Computed values

PBEsol+DMFT at 600 K, paramagnetic run on SrMnCl4 (I41/a), double counting: following, kelvin: 600 finished: paramagnet's largest lasting local moment along one axis by DMFT = 4.9 μB